First-principles data

DD-PBE0 gives N on O's site in amorphous In-Ga oxide (In:Ga = 1:1) (at an O site originally bonded to Ga at 1.82 Å, In at 2.03 Å, Ga at 2.11 Å, Fermi level at the conduction band minimum, against ½N2 and ½O2) (remark: a learned potential made the glass; not checked against measurements, and a related check on crystals missed; one site in one model; includes a lasting rearrangement of the glass) a formation energy in charge state -1 of 3.23 eV.

harmonic transition-state theory on RPBE//rev-vdW-DF2 gives CC(C)CHCHCC(a) → CCHCHC(C)C(a) + C(a) on the ruthenium (10-15) surface a decadic logarithm of the forward rate coefficient in s⁻¹ at 200 °C of -2.2, a decadic logarithm of the forward rate coefficient in s⁻¹ at 300 °C of 0.5, a decadic logarithm of the forward rate coefficient in s⁻¹ at 400 °C of 2.4 and a log10 kb (s⁻¹ per site, unit coverages) at 300 °C of 2.6.

rev-vdW-DF2//r2SCAN+rVV10 gives the reaction O-H* + Ir(EtCp)(cod) → O-Ir(cod)* + EtCpH (first ligand exchange; cod = 1,5-cyclooctadiene) on hydroxylated α-cristobalite SiO2(101) with 4.9 single silanols per nm² (1.63 nm² cell) (remark: not checked against measurements) an adsorption energy before reaction (negative if bound) of -0.80 eV, a net reaction energy including product desorption, from separated reactants to separated products of 1.47 eV, a reaction energy for the lowest-energy site found, between separated reactants and separated products of 0.79 eV, a reaction energy to the adsorbed product state, referenced to the separated reactants, before desorption of 0.04 eV and an E_des of the gaseous product of 1.44 eV.

DFT (r2SCAN) gives an O atom (bonded to 1 In, 1 Ga and 1 Zn at 1.81 to 2.15 Å) in low-density amorphous InGaZnO4 (4.75 g/cm³) (defect-free, quenched sample 7) (remark: such values missed their lab check; a learned potential made the glass) a NQCC C_Q for ¹⁷O of 5.07 MHz and a quadrupolar asymmetry of 0.16.